amorphous InGaZnO4 of low density (5.24 g/cm³), Ga atom (bonded to 4 O at 1.84 to 1.86 Å), defect-free, quenched sample 4 | r2SCAN (remark: such values missed their lab check; a learned potential made the glass) | nuclear quadrupole coupling constant C_Q of ⁷¹Ga 8.2 MHz | electric field gradient asymmetry parameter 0.38
COS adsorbed on Si(100)-(2×1), with one H on each dimer atom, coverage 0.85 per nm², intact | r2SCAN+rVV10 (remark: at best metastable, as a reacted form is lower in r2SCAN+rVV10) | closest nonbonded contact between adsorbate O and surface Si 3.48 Å | largest change in S-C bond length on adsorption -0.002 Å | largest change in C-O bond length on adsorption 0.001 Å
the gas-phase reaction IrCp(CO)(SMe2) → IrCp(SMe2) + CO | a collision-limit estimate on r2SCAN-D4//PBE0-D3(BJ) (remark: not checked against measurements; a ground state's spin is unsure) | log10 of an upper bound on the high-pressure rate constant in s⁻¹ at 200 °C -14.7 | log10 of an upper bound on the high-pressure rate constant in s⁻¹ at 300 °C -8.9 | log10 of an upper bound on the high-pressure rate constant in s⁻¹ at 400 °C -4.8
the aqueous cleavage of the Si-O bond of Si(OH)3-OPO(OH)2 (a cluster model of phosphosilicate glass) by acid hydrolysis with H3O⁺, 3 further explicit waters, etchant at 1 mol/L, associative path | PBE0-D3(BJ)/SMD//B3LYP-D4 (remark: this method missed its lab check; probably too high, as the hydronium must stay beside the bond) | ΔG of the reactant complex vs. separated reactants (25 °C) -1.6 kJ/mol | ΔG(INT1, adduct) at 25 °C relative to separated reactants 36.4 kJ/mol | ΔG(separated reactants → adduct Int2) at 25 °C 48.9 kJ/mol | G(product complex) − G(separated reactants) at 25 °C 3.4 kJ/mol
α-quartz SiO2 (P3221), C on O's site next to interstitial F, in its lowest form at each charge | DD-r2SCAN (remark: not checked against measurements) | acceptor ionization energy (0/−1) 7.49 eV | pressure coefficient of the (0/-1) transition level relative to the valence band maximum 9 meV/GPa | ∂(E_CBM − ε(0/-1))/∂P 120 meV/GPa
ZrO2 (Pca21), interstitial N, in the growth that favours it most, with chemical potentials relative to the elements of -1.03 eV for N | r2SCAN with HSE06 band edges (remark: a lower state may be missing; not checked against measurements) | defect formation energy of the -3 charge state for EF at the valence band edge 15.11 eV | formation energy ΔEf with the Fermi level at the center of the bandgap 5.47 eV
gaseous RuH2Cl, name: chlorodihydridoruthenium | ωB97M-V without VV10//ωB97X-D3(BJ) (remark: not checked against measurements; a species has a lower, rearranged form) | electronic contribution to the mean static polarizability 8.03 Å³
Si-doped t-HfO2 (P42/nmc) with 3.12% cation substitution and 3.12% of O sites vacant, the vacancies left uncompensated, stress-free, one quasi-random Hf31SiO62 cell | r2SCAN+rVV10 (remark: the cell is held, and may deform if free) | average Born effective charge of Si 3.71 e | average Born effective charge of Hf 5.17 e | average Born effective charge of O -2.65 e